Calculated properties

According to r²SCAN, neutral antisite scandium on the aluminum sublattice in tetragonal AlIrSc2 (P4/mmm, tetragonal) (simulation box of 32 atoms) has an average outward breathing displacement of the defect's nearest neighbours of 0.008 Å and a max. displacement of host atoms of 0.102 Å.
According to MS0, the (10-11) facet of rhombohedral BiLaO3 (R-3, rhombohedral) (t_film = 10.2 Å) has an EA of 2.80 eV.
At the vdW-DF-cx level, neutral antisite gallium on the ruthenium sublattice in rhombohedral Ga2MgRuSc4 (R-3m, rhombohedral) (simulation box of 32 atoms) shows a density of states N(E) averaged over approximately E_F ± 0.4 eV of 0.457 states/eV per atom.
At the r²SCAN+rVV10 level, a neutral Sr-on-Mn antisite in Sr2MnTe2F2 (P-4m2) (28-atom cell) shows a M_tot per cell of 5 Bohr magnetons and a largest atomic spin magnetic moment of 4.418 Bohr magnetons.
At the HSEsol level, orthorhombic Br4Cd2Cl4KRb3 (Amm2, orthorhombic) (remark: doubtful: it includes the strain energy of another functional's geometry) shows an enthalpy of mixing ΔH_mix from the I4/mmm end members Rb2CdCl2Br2 and K2CdCl2Br2 of 0.615 meV/atom.
According to GGA-PBEsol, hexagonal AsCeNi (P-6m2, hexagonal) has a density of states N(E) averaged over approximately E_F ± 0.4 eV of 2.684 states/eV per atom, a spin polarisation near the Fermi level of 41.60 % and a largest atomic spin magnetic moment of 0.484 Bohr magnetons.
According to PBEsol+D3(BJ), tetragonal AgIn5La (P4/mmm, tetragonal) has a density of states N(E) averaged over approximately E_F ± 0.4 eV of 0.463 states/eV per atom.
According to GGA-PBEsol, a neutral iron vacancy (4-fold site) in inverse spinel Fe2NiO4 (Imma, orthorhombic) (28-site supercell, all Δμ = 0 relative to the elemental phases) (remark: doubtful) has an E_form of 1.46 eV.